Simulation summary

When interstitial H (charge +1; 4.1 Å into the amorphous ZrO2 from the interface; nearest its centre are H at 0.0 Å, O at 1.0 Å and O at 2.3 Å) in a stack of non-crystalline ZrO2 layer over a non-crystalline Al2O3 underlayer is calculated with PBEsol on HSE06 geometries (remark: atoms' shifts narrowly missed their lab check; one small model of the interface), the initial-state Zr 3d BE shift due to the defect for the atom with the higher of 2 distinct values 2.7 Å from its center is 0.30 eV, the defect-induced initial-state Zr 3d CLS of a single atom at 2.8 Å from the centre of the defect is 0.12 eV, the change in O 1s binding energy on introducing the defect (initial-state model, 2-atom average at 3.0 Å from the defect centre) is 0.10 eV, the defect-induced initial-state Zr 3d CLS of a single atom at 3.3 Å from the centre of the defect is 0.00 eV, the defect-induced initial-state O 1s CLS of a single atom at 3.3 Å from the centre of the defect is 0.09 eV and the defect-induced ΔEB(O 1s) (initial state, one atom 3.4 Å from the defect center, lower of 2 distinct values there) is -0.07 eV.